Calculated properties

Y2HfCu4Ge4 in Immm, No. 71
functional: r2SCAN
plasma frequency: 3.39 eV
rms Fermi velocity: 5.27 ×10⁵ m/s
resistivity times mean free path: 25.3 ×10⁻¹⁶ Ω m²
lowest plasma frequency: 2.57 eV
highest plasma frequency: 3.86 eV
resistivity times mean free path along best axis: 21.9 ×10⁻¹⁶ Ω m²

D03 Fe3Co in Fm-3m
functional: r2SCAN
plasma frequency: 6.31 eV
rms Fermi velocity: 7.42 ×10⁵ m/s
resistivity times mean free path: 10.4 ×10⁻¹⁶ Ω m²
spin polarisation of current: 60 %

Y2Rh2Cu15 in R-3m, No. 166
functional: r2SCAN
plasma frequency: 3.59 eV
rms Fermi velocity: 3.87 ×10⁵ m/s
resistivity times mean free path: 16.7 ×10⁻¹⁶ Ω m²
lowest plasma frequency: 3.39 eV
highest plasma frequency: 3.96 eV
resistivity times mean free path along best axis: 14.7 ×10⁻¹⁶ Ω m²

Ce2Ni2Sn in Immm, No. 71
functional: r2SCAN
plasma frequency: 2.45 eV
rms Fermi velocity: 2.02 ×10⁵ m/s
resistivity times mean free path: 20.5 ×10⁻¹⁶ Ω m²
lowest plasma frequency: 2.34 eV
highest plasma frequency: 2.56 eV
resistivity times mean free path along best axis: 19.0 ×10⁻¹⁶ Ω m²